Simulation summary

Y3IrIn [Fmmm] by r2SCAN meta-GGA -> shortest In–In distance 2.72 Å, shortest Y–Ir bond length 2.88 Å
La4PdSe2S [P2/m] by r2SCAN+rVV10 -> shortest La–Pd bond length 2.94 Å, shortest La–S bond length 2.95 Å, shortest La–Se bond length 3.02 Å
Ba20Ga5Rh7O44 [Pm] by r2SCAN meta-GGA -> shortest Ga–O bond length 1.80 Å, shortest Rh–O bond length 1.89 Å, shortest Ba–O bond length 2.47 Å
KNaMgCl4 [P21/m] by r2SCAN+rVV10 -> shortest Mg–Cl bond length 2.30 Å, shortest Na–Cl bond length 2.80 Å, shortest K–Cl bond length 3.01 Å
Tl2Hg3Te4 [C2/c] by r2SCAN+rVV10 -> shortest Hg–Te bond length 2.68 Å, shortest Tl–Te bond length 3.28 Å
Y2AuN [Cmcm] by r2SCAN meta-GGA -> shortest Y–N bond length 2.36 Å, shortest Au–Au distance 2.88 Å
La2Bi2Ti3O12 [I4/mmm] by r2SCAN meta-GGA -> shortest Ti–O bond length 1.77 Å, shortest Bi–O bond length 2.29 Å, shortest La–O bond length 2.53 Å
Sc3Ni8Al [R3m] by r2SCAN meta-GGA -> shortest Ni–Ni distance 2.37 Å, shortest Ni–Al bond length 2.72 Å, shortest Sc–Ni bond length 2.73 Å
CaSi23 [Pm-3n] by r2SCAN meta-GGA -> shortest Si–Si distance 2.34 Å, shortest Ca–Si bond length 3.24 Å
Ti2Cu3Al [P63/mmc] by r2SCAN meta-GGA -> shortest Cu–Cu distance 2.41 Å, shortest Cu–Al bond length 2.46 Å, shortest Ti–Cu bond length 2.83 Å
Zr2Fe5AlB2 [Pbam] by r2SCAN meta-GGA -> shortest Fe–B bond length 2.15 Å, shortest Fe–Al bond length 2.55 Å, shortest Zr–B bond length 2.57 Å
TiCrIrGa [F-43m] by r2SCAN meta-GGA -> shortest Cr–Ga bond length 2.64 Å, shortest Ti–Cr bond length 2.64 Å, shortest Ti–Ir bond length 2.64 Å
CdMnSnCl6 [P-31c] by r2SCAN+U+rVV10 -> shortest Mn–Cl bond length 2.54 Å, shortest Cd–Cl bond length 2.62 Å, shortest Sn–Cl bond length 2.84 Å
LiPd [P-6m2] by r2SCAN meta-GGA -> shortest Li–Pd bond length 2.61 Å
Tl3Mn2PuSe6 [C2/m] by r2SCAN+rVV10 -> shortest Mn–Se bond length 2.63 Å, shortest Pu–Se bond length 2.82 Å, shortest Tl–Se bond length 3.19 Å
RbScCr2O8 [Pnma] by r2SCAN meta-GGA -> shortest Cr–O bond length 1.59 Å, shortest Sc–O bond length 2.08 Å, shortest Rb–O bond length 2.82 Å
RbLiSnS2 [C2/m] by r2SCAN+rVV10 -> shortest Li–S bond length 2.37 Å, shortest Sn–S bond length 2.52 Å, shortest Rb–S bond length 3.31 Å
Mg2PbBi2 [P-3m1] by r2SCAN+rVV10 -> shortest Mg–Bi bond length 2.94 Å, shortest Pb–Bi bond length 3.35 Å
CsAcTiS4 [P21/m] by r2SCAN+rVV10 -> shortest Ti–S bond length 2.24 Å, shortest Ac–S bond length 3.00 Å, shortest Cs–S bond length 3.55 Å
Rb2NaEuBr6 [Fm-3m] by r2SCAN+rVV10 -> shortest Eu–Br bond length 2.81 Å, shortest Na–Br bond length 2.81 Å, shortest Rb–Br bond length 3.97 Å
LuV2Al20 [Fd-3m] by r2SCAN meta-GGA -> shortest V–Al bond length 2.55 Å, shortest Al–Al distance 2.67 Å, shortest Lu–Al bond length 3.11 Å
Li4Pt2AlGe [P-4m2] by r2SCAN meta-GGA -> shortest Li–Ge bond length 2.58 Å, shortest Li–Li distance 2.58 Å, shortest Li–Pt bond length 2.60 Å, shortest Pt–Al bond length 2.60 Å
SrIrCu2 [R-3m] by r2SCAN meta-GGA -> shortest Ir–Cu bond length 2.48 Å, shortest Sr–Cu bond length 2.90 Å
C4H16ClI5N8S4 [P21/c] by r2SCAN+rVV10 -> shortest H–N bond length 1.02 Å, shortest C–N bond length 1.31 Å, shortest C–S bond length 1.78 Å, shortest H–Cl bond length 2.16 Å, shortest H–I bond length 2.62 Å, shortest I–I distance 2.94 Å
MnRhPt2 [Cmmm] by r2SCAN meta-GGA -> shortest Mn–Pt bond length 2.74 Å, shortest Rh–Pt bond length 2.74 Å
Ti4Nb3Al [P4/mmm] by r2SCAN meta-GGA -> shortest Ti–Nb bond length 2.81 Å, shortest Ti–Al bond length 2.83 Å
Cs2AlP3O10 [P21/c] by r2SCAN meta-GGA -> shortest P–O bond length 1.48 Å, shortest Al–O bond length 1.86 Å, shortest Cs–O bond length 3.00 Å
La2HgGe2 [P4/mbm] by r2SCAN meta-GGA -> shortest Ge–Ge distance 2.50 Å, shortest Hg–Ge bond length 3.13 Å, shortest La–Ge bond length 3.13 Å
Ti4InC2Se [P-6m2] by r2SCAN meta-GGA -> shortest Ti–C bond length 2.14 Å, shortest Ti–Se bond length 2.60 Å, shortest Ti–In bond length 3.03 Å
InSb2Se4Cl [C2/m] by r2SCAN+rVV10 -> shortest Sb–Se bond length 2.62 Å, shortest In–Se bond length 2.64 Å, shortest In–Cl bond length 2.71 Å
C8H6N2O3S [P212121] by r2SCAN+rVV10 -> shortest C–H bond length 1.08 Å, shortest C–N bond length 1.15 Å, shortest O–N bond length 1.22 Å, shortest C–C distance 1.39 Å, shortest O–S bond length 1.49 Å
TaV2WMo5 [Cmc21] by r2SCAN meta-GGA -> shortest V–W bond length 2.66 Å, shortest V–Mo bond length 2.68 Å, shortest Mo–Mo distance 2.69 Å, shortest W–Mo bond length 2.70 Å, shortest Ta–V bond length 2.72 Å